According to r2SCAN+rVV10, a (210)-oriented Co7Fe9 surface (No. 221) has a surface energy per unit area of 3.27 J m-2.

According to r2SCAN+rVV10, Bi3Cu2La10Sn3 (No. 189) has a maximum on-site magnetic moment of 0.42 μB, a magnetisation μ0M of 0.12 T and a magnitude of the spin polarisation P at the Fermi energy of 9 %.

At the r²SCAN level, Sc31VAg32 (Im-3m) shows a net magnetic moment μ of 0.05 μ_B/atom.

At the r²SCAN level, Al19Fe5Y3 (No. 63) shows a shear modulus of elasticity of 54 GPa and an elastic modulus (E) of 137 GPa.

According to r²SCAN, the (10-1) surface of Rb2B2Se7 (C2/c) has a surface energy per unit area of 0.14 J m-2.

At the RPBE level, the (31-2) surface of Fe4AlGe (C2/m) shows an O adsorption energy (RPBE) of -0.549 eV.

At the r2SCAN+rVV10 level, a (041)-oriented Ca2Cu3O5 surface (No. 65) shows a surface energy per unit area of 1.25 J m-2.

According to r2SCAN+rVV10, NiCrTe4 (C2/m) has a maximum on-site magnetic moment of 2.94 μB, a magnetisation μ0M of 0.00 T, a magnitude of the spin polarisation P at the Fermi energy of 0.00 % and a FM stabilisation energy against the most favourable competing order of -32 meV per magnetic atom.

According to r2SCAN+rVV10, NaZnPO4 (P21/c) has a net magnetic moment μ of 0.00 μ_B/atom.

At the r²SCAN level, AuLaPb (No. 194) shows a volume of 27.8 Å³ per atom.

According to r2SCAN+rVV10, InSbSe (No. 12) has a net magnetic moment μ of 0.00 μ_B/atom.

At the the study of adsorption in HSE06 (starting from r2SCAN+rVV10's structures) level, a (110)-oriented Al2SiTe surface (No. 122) shows a ΔE_H* (HSE06) of -0.13 eV.

At the r²SCAN level, a (10-10)-oriented AlN3Ti2V2 surface (No. 194) (remark: on (10−10), next to V) shows a DFT-r2SCAN reaction barrier for NH3 dissociation from the adsorbed molecular precursor of 1.01 eV, a NH3 dissociation barrier starting from the gas-phase molecule at the r2SCAN level of 0.15 eV and a TS energy for NH3 bond scission calculated with the r2SCAN meta-GGA of 0.151 eV.

According to the study of doping limits (r2SCAN, against HSE06's band edges), BaCu2SnSe4 (Ama2) has an E_CBM − E_pin for n-type doping of 0.448 eV and a lowest Fermi level attainable by p-type doping, referenced to the VBM of 0.19 eV.

At the r²SCAN level, ordered DySe0.5S0.5 (No. 166) shows a shear modulus of elasticity of 44 GPa and an elastic modulus (E) of 114 GPa.

According to r2SCAN+rVV10, As3Mg2PSi2 (No. 5) has a net magnetic moment μ of 0.00 μ_B/atom.